Computed values

| crystal | symmetry | case | theory | remark | result | experimental value |
|---|---|---|---|---|---|---|
| Cu2 O2 Pb1 | C2/c, no. 15 | temperature: 300 | Boltzmann equation in r2SCAN+U | - | mean lattice thermal conductivity at 300 K by the Boltzmann equation in r2SCAN+U 2.84 W/(m K); lattice thermal conductivity in its worst direction at 300 K by the Boltzmann equation in r2SCAN+U 2.48 W/(m K); ratio of the best direction's lattice thermal conductivity to the worst's at 300 K by the Boltzmann equation in r2SCAN+U 1.40; mean width of the phonons, as a share of their frequency, at 300 K by the Boltzmann equation in r2SCAN+U 2.19 %; share of the lattice thermal conductivity that is tunnelling between modes at 300 K by the Boltzmann equation in r2SCAN+U 5.69 % | - |
| diindium trioxide | Pbcn, no. 60 | - | r2SCANh | - | electronic permittivity 4.37; lowest optical vibration at Γ 98 cm⁻¹; highest vibration at Γ, with the longitudinal shift 632 cm⁻¹ | In2O3 (Ia-3): electronic permittivity 4.08 (single crystal) |
| Ba3 Bi1 N1 | R-3m, no. 166 | - | HSE | - | calculated band gap 1.4 eV | - |
| NiWSe2Cl2 | P3m1 | (01-13) surface | r2SCAN+rVV10 | may be polar | surface energy 0.8 J/m² | - |
| Al2 Au3 Cu1 Ga2 Te8 | P-4, no. 81 | temperature: 900, bands: hse06, carriers: holes, doping: 19 | phonons at Γ and the response to a field (r2SCAN) | - | static permittivity, as AMSET was given it 15.3; polar phonon's effective energy 13 meV | - |
| AlSb | F-43m | - | DD-r2SCANH with spin-orbit coupling | - | calculated band gap 1.7 eV | band gap 1.63 eV (zincblende) |
| Hf1 N2 O1 Zr1 | Ibca, no. 73 | - | r²SCAN | - | bulk modulus 223 GPa | - |
| B12 Ge3 Li2(301) surface | P42/mmc, no. 131 | - | r²SCAN | - | work function 3.9 eV | - |
| Cs4 S3 Se1 Sn1 | P-43n, no. 218 | temperature: 300 | Boltzmann equation in PET-MAD, on a structure that the potential relaxed and DFT didn't | - | share of the lattice thermal conductivity that is tunnelling between modes at 300 K by the Boltzmann equation in a learned potential 33.63 %; share of the heat-carrying phonons' scattering that is by four-phonon collisions at 300 K by the Boltzmann equation in a learned potential 9.3 %; free path beyond which half of the heat is carried at 300 K by the Boltzmann equation in a learned potential 33.3 nm; lattice thermal conductivity along a at 300 K by the Boltzmann equation in a learned potential 0.42 W/(m K); lattice thermal conductivity along b at 300 K by the Boltzmann equation in a learned potential 0.42 W/(m K); lattice thermal conductivity along c at 300 K by the Boltzmann equation in a learned potential 0.42 W/(m K) | - |
| alpha-germanium(II) selenide | Pnma, no. 62 | - | r²SCAN | - | density 5.08 g/cm³; energy above competing phases 36 meV/atom; cohesive energy 3.41 eV/atom | density 5.6 g/cm³ (orthorhombic, 298 K), cohesive energy 642 kJ/mol (heats of formation) |
| Cd3 In2 P4 S4 Si2 | P-4, no. 81 | - | r2SCAN with the gap of HSE06, with independent particles | - | film's extinction coefficient k at 633 nm 0.00; film's refractive index n at 633 nm 2.83 | - |
| Ag1 Bi8 Cu7 O8 S6 Se2 | C2, no. 5 | - | r2SCAN+rVV10 | - | volume 16 Å³ per atom | - |